amorphous mixed oxide of indium, gallium and zinc in the atomic proportions 5:1:3, In atom (bonded to 6 O; 3.61 Å from the defect) at an O vacancy holding one H (charge -1; as H on metal; the missing O was bonded to 1 In, 1 Ga and 1 Zn; nearest metals Zn at 1.5 Å, In at 2.1 Å, Ga at 2.5 Å, Zn at 3.3 Å and Zn at 3.4 Å) by r²SCAN (remark: not checked against measurements; a learned potential made the glass; it may ionize in a larger cell; metals trap two of the electrons, and in HSE06 such forms are almost never as stable as charge +1; without the cell's charged background, about 0.2 eV higher per unit of positive charge; with the core hole its sign may differ) → initial-state In 1s binding-energy shift (relative to its element's mean in the defect-free film) -0.77 eV, initial-state In 1s binding-energy shift (relative to the same atom without the defect) -0.29 eV
amorphous mixed oxide of indium, gallium and zinc in the atomic proportions 4:1:1, In atom (bonded to 6 O; to 5 O without the defect; 3.92 Å from the defect) at an O vacancy holding one H (charge -1; as H on metal; the missing O was bonded to 4 In; nearest metals In at 1.6 Å, In at 2.0 Å, In at 2.3 Å, In at 2.7 Å and In at 3.8 Å) by r²SCAN (remark: not checked against measurements; a learned potential made the glass; it may ionize in a larger cell; metals trap two of the electrons, and in HSE06 such forms are almost never as stable as charge +1; without the cell's charged background, about 0.2 eV higher per unit of positive charge; with the core hole its sign may differ) → initial-state In 1s binding-energy shift (relative to its element's mean in the defect-free film) 0.01 eV, initial-state In 1s binding-energy shift (relative to the same atom without the defect) -0.09 eV
In-Zn-O in the amorphous phase (In:Zn at. ratio 1:1), In atom (bonded to 6 O; 3.99 Å from the defect) at interstitial H (charge -1; as H on metal; nearest metals Zn at 1.6 Å, In at 1.9 Å, Zn at 2.2 Å, In at 3.2 Å and In at 3.2 Å) by r²SCAN (remark: not checked against measurements; a learned potential made the glass; usually not the lowest form at this charge; without the cell's charged background, about 0.2 eV higher per unit of positive charge; with the core hole its sign may differ) → initial-state In 1s binding-energy shift (relative to its element's mean in the defect-free film) -0.31 eV, initial-state In 1s binding-energy shift (relative to the same atom without the defect) -0.19 eV
amorphous In-Ga oxide (In:Ga = 2:1), In atom (bonded to 5 O and 1 H; to 6 O without the defect; 2.20 Å from the defect) at an O vacancy holding two H (charge 0; as two H on metals; the missing O was bonded to 2 In and 2 Ga; nearest metals Ga at 2.0 Å, Ga at 2.0 Å, In at 2.6 Å, In at 2.6 Å and Ga at 3.5 Å) by r²SCAN (remark: not checked against measurements; a learned potential made the glass; with the core hole its sign may differ) → initial-state In 1s binding-energy shift (relative to its element's mean in the defect-free film) 0.34 eV, initial-state In 1s binding-energy shift (relative to the same atom without the defect) 0.08 eV
amorphous InGaZnO4 of low density (5.53 g/cm³), In atom (bonded to 6 O; 3.60 Å from the defect) at an O vacancy holding two H (charge 0; as two H on metals; the missing O was bonded to 3 In and 1 Ga; nearest metals Ga at 1.9 Å, In at 2.3 Å, In at 2.4 Å, In at 2.8 Å and Zn at 3.3 Å) by r²SCAN (remark: not checked against measurements; a learned potential made the glass; includes a lasting rearrangement of the glass; with the core hole its sign may differ) → initial-state In 1s binding-energy shift (relative to its element's mean in the defect-free film) -0.02 eV, initial-state In 1s binding-energy shift (relative to the same atom without the defect) 0.09 eV
amorphous In-Ga-Zn oxide (In:Ga:Zn = 2:1:2), In atom (bonded to 4 O; to 5 O without the defect; 2.46 Å from the defect) at an O vacancy with one H 2.2 Å away (charge -1; as H on metal; the missing O was bonded to 3 In and 1 Ga; the metals nearest to the vacant site are Ga at 1.6 Å, In at 2.2 Å, In at 2.5 Å, In at 2.5 Å and Ga at 3.4 Å) by r²SCAN (remark: not checked against measurements; a learned potential made the glass; it may ionize in a larger cell; metals trap two of the electrons, and in HSE06 such forms are almost never as stable as charge +1; without the cell's charged background, about 0.2 eV higher per unit of positive charge; with the core hole its sign may differ) → initial-state In 1s binding-energy shift (relative to its element's mean in the defect-free film) 0.42 eV, initial-state In 1s binding-energy shift (relative to the same atom without the defect) 0.34 eV
amorphous In-Ga-Zn oxide (In:Ga:Zn = 3:1:1), In atom (bonded to 5 O; to 6 O without the defect; 2.56 Å from the defect) at an O vacancy with one H 2.7 Å away (charge -1; as H on metal; the missing O was bonded to 4 In; the metals nearest to the vacant site are In at 1.9 Å, In at 2.3 Å, In at 2.6 Å, In at 2.7 Å and In at 2.8 Å) by r²SCAN (remark: not checked against measurements; a learned potential made the glass; it may ionize in a larger cell; metals trap two of the electrons, and in HSE06 such forms are almost never as stable as charge +1; without the cell's charged background, about 0.2 eV higher per unit of positive charge; with the core hole its sign may differ) → initial-state In 1s binding-energy shift (relative to its element's mean in the defect-free film) 0.21 eV, initial-state In 1s binding-energy shift (relative to the same atom without the defect) 0.10 eV
amorphous In-Zn oxide (In:Zn = 2:1), In atom (bonded to 5 O; 3.85 Å from the defect) at interstitial H (charge +1; as a hydroxyl; nearest metals In at 2.6 Å, In at 2.6 Å, In at 2.6 Å, In at 2.7 Å and Zn at 2.8 Å) by r²SCAN (remark: not checked against measurements; a learned potential made the glass; includes a lasting rearrangement of the glass; without the cell's charged background, about 0.2 eV higher per unit of positive charge; with the core hole its sign may differ) → initial-state In 1s binding-energy shift (relative to its element's mean in the defect-free film) 0.31 eV, initial-state In 1s binding-energy shift (relative to the same atom without the defect) -0.10 eV
amorphous In-Zn oxide (In:Zn = 5:1), In atom (bonded to 6 O; 2.59 Å from the defect) at interstitial H (charge +1; as a hydroxyl; nearest metals In at 2.5 Å, In at 2.6 Å, In at 2.7 Å, In at 2.8 Å and Zn at 2.9 Å) by r²SCAN (remark: not checked against measurements; a learned potential made the glass; without the cell's charged background, about 0.2 eV higher per unit of positive charge; with the core hole its sign may differ) → initial-state In 1s binding-energy shift (relative to its element's mean in the defect-free film) -0.46 eV, initial-state In 1s binding-energy shift (relative to the same atom without the defect) 0.06 eV
amorphous mixed oxide of indium, gallium and zinc in the atomic proportions 5:1:6, In atom (bonded to 5 O; 2.55 Å from the defect) at interstitial H (charge +1; as a hydroxyl; nearest metals Zn at 2.4 Å, In at 2.5 Å, In at 2.6 Å, In at 2.7 Å and In at 3.0 Å) by r²SCAN (remark: not checked against measurements; a learned potential made the glass; the structure isn't a minimum in HSE06; without the cell's charged background, about 0.2 eV higher per unit of positive charge; with the core hole its sign may differ) → initial-state In 1s binding-energy shift (relative to its element's mean in the defect-free film) -0.18 eV, initial-state In 1s binding-energy shift (relative to the same atom without the defect) 0.13 eV
amorphous mixed oxide of indium, gallium and zinc in the atomic proportions 2:1:3, In atom (bonded to 5 O and 1 H; to 6 O without the defect; 1.82 Å from the defect) at interstitial H (charge -1; as H on metal; nearest metals Zn at 1.7 Å, In at 1.8 Å, Zn at 2.7 Å, Zn at 2.8 Å and Zn at 3.0 Å) by r²SCAN (remark: not checked against measurements; a learned potential made the glass; usually not the lowest form at this charge; includes a lasting rearrangement of the glass; without the cell's charged background, about 0.2 eV higher per unit of positive charge; with the core hole its sign may differ) → initial-state In 1s binding-energy shift (relative to its element's mean in the defect-free film) -0.52 eV, initial-state In 1s binding-energy shift (relative to the same atom without the defect) -0.23 eV
In-Zn-O in the amorphous phase (In:Zn at. ratio 1:2), In atom (bonded to 5 O; to 6 O without the defect; 2.67 Å from the defect) at an O vacancy (charge +2; the missing O was bonded to 2 In and 2 Zn; nearest metals Zn at 2.3 Å, Zn at 2.3 Å, In at 2.7 Å, In at 3.0 Å and Zn at 3.0 Å) by r²SCAN (remark: not checked against measurements; a learned potential made the glass; without the cell's charged background, about 0.2 eV higher per unit of positive charge; with the core hole its sign may differ) → initial-state In 1s binding-energy shift (relative to its element's mean in the defect-free film) 0.06 eV, initial-state In 1s binding-energy shift (relative to the same atom without the defect) 0.41 eV
In-Zn-O in the amorphous phase (In:Zn at. ratio 1:3), In atom (bonded to 6 O; 3.38 Å from the defect) at interstitial H (charge -1; as a hydroxyl; nearest metals In at 2.4 Å, In at 2.5 Å, Zn at 2.6 Å, Zn at 2.8 Å and In at 3.0 Å) by r²SCAN (remark: not checked against measurements; a learned potential made the glass; it may ionize in a larger cell; metals trap two of the electrons, and in HSE06 such forms are almost never as stable as charge +1; without the cell's charged background, about 0.2 eV higher per unit of positive charge; with the core hole its sign may differ) → initial-state In 1s binding-energy shift (relative to its element's mean in the defect-free film) 0.07 eV, initial-state In 1s binding-energy shift (relative to the same atom without the defect) 0.05 eV
amorphous In2O3, In atom (bonded to 5 O; to 6 O without the defect; 2.83 Å from the defect) at interstitial H (charge -1; as H on metal; nearest metals In at 2.0 Å, In at 2.1 Å, In at 2.4 Å, In at 2.8 Å and In at 3.3 Å) by r²SCAN (remark: not checked against measurements; a learned potential made the glass; usually not the lowest form at this charge; without the cell's charged background, about 0.2 eV higher per unit of positive charge; with the core hole its sign may differ) → initial-state In 1s binding-energy shift (relative to its element's mean in the defect-free film) 0.10 eV, initial-state In 1s binding-energy shift (relative to the same atom without the defect) -0.03 eV
amorphous mixed oxide of indium, gallium and zinc in the atomic proportions 3:2:1, In atom (bonded to 5 O and 1 H; to 6 O without the defect; 2.24 Å from the defect) at an O vacancy holding two H (charge +2; as one H on metal and a hydroxyl; the missing O was bonded to 3 In and 1 Ga; nearest metals In at 2.1 Å, In at 2.2 Å, Ga at 2.4 Å, In at 2.4 Å and Ga at 3.7 Å) by r²SCAN (remark: not checked against measurements; a learned potential made the glass; without the cell's charged background, about 0.2 eV higher per unit of positive charge; with the core hole its sign may differ) → initial-state In 1s binding-energy shift (relative to its element's mean in the defect-free film) 0.22 eV, initial-state In 1s binding-energy shift (relative to the same atom without the defect) 0.43 eV
amorphous mixed oxide of indium, gallium and zinc in the atomic proportions 10:1:1, In atom (bonded to 6 O; 3.54 Å from the defect) at an O vacancy (charge 0; the missing O was bonded to 2 In, 1 Ga and 1 Zn; nearest metals In at 1.4 Å, Ga at 1.7 Å, In at 2.5 Å, Zn at 2.6 Å and In at 3.5 Å) by r²SCAN (remark: not checked against measurements; a learned potential made the glass; with the core hole its sign may differ) → initial-state In 1s binding-energy shift (relative to its element's mean in the defect-free film) 0.11 eV, initial-state In 1s binding-energy shift (relative to the same atom without the defect) 0.06 eV